First-principles data

According to HSE, the (010) surface plane of Ba₄InIrO₈ (space group Cmmm) (terminated by O over Ba₂O, from the bulk band edges) has an electron affinity of 1.9 eV.
At the r2SCAN+U level, the (101) surface plane of BaNiPdO₄ (space group Imma) (terminated by half a layer of Ni over Ba, from the bulk band edges) shows an electron affinity of 1.1 eV.
According to r²SCAN, the (010) surface plane of RuP₂O₇ (space group P1̄) (terminated by PO over O and O, from the bulk band edges) has an electron affinity of 6.6 eV.
At the HSE level, the (001) surface of BeCdSi2P4 (space group I-4) (ending in half a plane of P over BeSi, from the bulk band edges) shows an electron affinity of 4.3 eV.
According to HSE, the (102) surface plane of MgAl₂SiN₄ (space group I4̄2m) (terminated by 2 N over MgAl₂Si, from the bulk band edges) has an electron affinity of 2.1 eV.
At the r²SCAN level, the (110) surface of HfTiO4 (space group I41md) (ending in 2 O over HfTi, from the bulk band edges) shows an electron affinity of 4.9 eV.
According to r2SCAN+rVV10, the (2-12) surface of NbS2F2 (space group P-1) (ending in 2 F (out of SF2) over S (out of Nb2S2), SF2, Nb2S (out of Nb2S2), S (out of SF2) and SF2, from the bulk band edges) has an electron affinity of 4.3 eV.
According to r²SCAN, the (111) surface plane of Ca₂GaNbO₆ (space group C2/m) (terminated by 2 O over O, from the bulk band edges) has an electron affinity of 2.9 eV.
According to r²SCAN, the (110) surface plane of K₂HgO₂ (space group I4/mmm) (terminated by K₂HgO₂ over K₂HgO₂, from the bulk band edges) has an electron affinity of 1.8 eV.
At the HSE level, the (100) surface plane of orthorhombic BaPuO₃ (terminated by 2 O over BaO, from the bulk band edges) shows an electron affinity of 2.6 eV.
According to HSE, the (001) surface plane of Ag₆BiF₁₂ (space group P1̄) (terminated by Ag over F and AgF, from the bulk band edges) has an electron affinity of 6.2 eV.
According to HSE, the (100) surface plane of ordered Hg₀.₂₅Cd₀.₇₅Se (space group P4̄3m) (terminated by Cd (out of HgCd) over 2 Se, from the bulk band edges) has an electron affinity of 4.8 eV.
At the HSE level, the (001) surface plane of CuInGeSe₄ (space group I4̄) (terminated by Ge over 2 Se, from the bulk band edges) shows an electron affinity of 4.0 eV.
According to HSE, the (001) surface plane of ordered MgSn₀.₅Si₀.₅As₂ (space group I4̄) (terminated by half a layer of As over MgSi, from the bulk band edges) has an electron affinity of 3.9 eV.
At the r²SCAN level, the (101̄) surface plane of Ag₃PO₄ (space group C2/c) (terminated by half a layer of Ag over O, from the bulk band edges) shows an electron affinity of 4.4 eV.
At the r²SCAN level, the (111) surface plane of Cs₂PtH₆ (space group Fm3̄m) (terminated by Cs over 3 H, from the bulk band edges) shows an electron affinity of 0.8 eV.
According to r2SCAN+rVV10, the (110) surface plane of ordered Cd₀.₅Zn₀.₅Se (space group I4̄2d) (terminated by Se over CdZn, from the bulk band edges) has an electron affinity of 4.6 eV.
At the HSE level, the (001) surface plane of Ag₂CdGeS₄ (space group I4̄2m) (terminated by half a layer of Ag over 2 S, from the bulk band edges) shows an electron affinity of 4.1 eV.
According to HSE, the (100) surface plane of C₁₂H₈Hg₂I₄N₆ (space group P1̄) (terminated by I over H, CH, CH, C, N and Hg, from the bulk band edges) has an electron affinity of 4.8 eV.
According to HSE, the (001) surface plane of Y₂MgVO₆ (space group P2₁/c) (terminated by 0.5 O (out of 2 O) over Y₂O₂, 2 O, MgV, 2 O, Y₂O₂, 2 O and MgV, from the bulk band edges) has an electron affinity of 3.0 eV.
At the r²SCAN level, the (11-20) surface of Ba2Mg12Sn7 (space group P-3) (ending in Sn over Mg, from the bulk band edges) shows an electron affinity of 2.8 eV.
At the r2SCAN+U level, the (101) surface of BaV4O9 (space group P2/c) (ending in half a plane of BaO5 over 2 O, from the bulk band edges) shows an electron affinity of 4.4 eV.
At the HSE level, the (10-2) surface of Ca4Ta2O9 (space group P21/c) (ending in Ca2O over O, from the bulk band edges) shows an electron affinity of 0.3 eV.
At the r²SCAN level, the (101̄0) surface plane of AuAlS₂ (space group P6₃/mmc) (terminated by AuS₂ over 2 Al, from the bulk band edges) shows an electron affinity of 4.5 eV.